DFT results

We ran the study of a defect (r²SCAN+rVV10, against HSE06's band edges) on Ca on K's site in Cs4KAu4Br (P4/mmm) and found that its defect formation energy for a midgap Fermi level, minimized over the allowed atomic chemical potentials is 0.02 eV.